| Formula | Symmetry | Functional | Result | lab value |
|---|---|---|---|---|
| InZnKF₆ | P-31c, trigonal | DFT-r2SCAN | mean K Bader volume 20.8 Å^3; mean Zn Bader volume 8.7 Å^3; mean In Bader volume 11.4 Å^3; mean F Bader volume 16.8 Å^3 | - |
| RuCuO₄ | P2₁/c, monoclinic | r²SCAN+U | site-resolved magnetic moment (Cu) -0.53 μ_B; site-resolved magnetic moment (Ru) 0.67 μ_B | - |
| SnCuYSeS₂ | Cmcm, orthorhombic | DFT-r2SCAN | nearest-neighbour Cu–S distance 2.30 Å; nearest-neighbour Cu–Se distance 2.50 Å; nearest-neighbour Y–S distance 2.74 Å; nearest-neighbour Sn–S distance 2.97 Å | - |
| Cu₂NiMn | I4/mmm, tetragonal | DFT-r2SCAN | N_3d(E_F) of Mn in states/(eV·Mn atom) 0.24; N_3d(E_F) of Ni in states/(eV·Ni atom) 0.42; N_3d(E_F) of Cu in states/(eV·Cu atom) 0.11 | - |
| CaPo | Fm-3m | r²SCAN+rVV10 | G-modulus 23.9 GPa; Young's modulus 59.0 GPa; transverse contraction ratio 0.23; density 6.02 g/cm3; bulk modulus (K) 36.9 GPa; universal anisotropic index 0.60 | density = 6.04 g/cm³ (halite type) |
| Sn₃MgCa₄ | I4/mcm, tetragonal | DFT-r2SCAN | reflectance trough wavelength 440 nm; R at the reflectance dip 47 % | - |
| SrAg2Se2 | R-3m | DFT-r2SCAN | m* of holes parallel to the (001) plane 0.30 mₑ; hole mass parallel to the c-axis 1.6 mₑ | - |
| Fe₃SrSi₂ | P6₃/mmc, hexagonal | r²SCAN + spin-orbit coupling | spin-only saturation magnetization μ₀M_s 0.71 T | - |
| In₅AgMg₄ | P4/mmm, tetragonal | DFT-r2SCAN | width of the hyperbolic frequency range 0.00 eV; mean ε2 over 800–2500 nm (interband only, no Drude term) 36 | - |
| Ni₉Mg₂Pr | R-3m, rhombohedral | DFT-r2SCAN | Pr 5d electron count per atom (filled states) 2.7; normalized first moment of the occupied Pr 5d projected density of states about E_F -2.95 eV; Ni 3d electron count per atom (filled states) 8.9; normalized first moment of the occupied Ni 3d projected density of states about E_F -1.90 eV | - |
| RbGeClF₂ | P2₁/m, monoclinic | r²SCAN+rVV10 | E(VB) − E(VB−1) 0.21 eV | - |
| LuKS₂ | R-3m, rhombohedral | DFT-r2SCAN | elastic tensor component C11 105 GPa; elastic tensor component C12 26.1 GPa; elastic tensor component C13 26.0 GPa; elastic tensor component C33 85.7 GPa; elastic tensor component C44 31.3 GPa; elastic tensor component C14 10.3 GPa | - |